ωB97M-V/SMD//B3LYP-D4 run on aqueous cleavage of the Si-O bond of SiH2(OH)-OSiH3 (a cluster model of hydrogen silsesquioxane) by water (helped by H3PO4), explicit solvation by 3 further H2O, 1 mol dm⁻³ etchant, by an associative mechanism (remark: this method missed its lab check) finished: ΔE_elec of the reactant complex vs. separated reactants = -32.2 kJ mol⁻¹, electronic energy of TS1 (Si–O bond formation) relative to the isolated reactants = -4.5 kJ mol⁻¹, electronic energy change on forming the intermediate adduct from the isolated reactants = -14.1 kJ mol⁻¹, electronic energy of transition state 2, where the silicon–oxygen bond breaks and 4 hydrogen transfers occur, relative to infinitely separated reactants = 29.9 kJ mol⁻¹, electronic energy of the post-reaction complex with respect to the separated reactants = -23.4 kJ mol⁻¹
ωB97M-V/SMD//B3LYP-D4 run on H₂PO₄⁻-assisted hydrolysis of the Si–O bond in Si(OH)₂F-OSi(OH)₃ (SiO₂ cluster model) in aqueous solution, explicit solvation by 3 further H2O, 1 mol dm⁻³ etchant, by an associative mechanism (remark: this method missed its lab check) finished: ΔE_elec of the reactant complex vs. separated reactants = -89.5 kJ mol⁻¹, electronic energy of TS1 (Si–O bond formation) relative to the isolated reactants = -56.3 kJ mol⁻¹, relative electronic energy of the first intermediate (adduct, separated reactants = 0) = -66.8 kJ mol⁻¹, electronic energy of TS2 (2 H transfers) relative to the separated reactants = -47.5 kJ mol⁻¹, INT2 (adduct) electronic energy relative to infinitely separated reactants = -56.5 kJ mol⁻¹, relative electronic energy of TS3 (H transfer, separated reactants set to zero) = -33.1 kJ mol⁻¹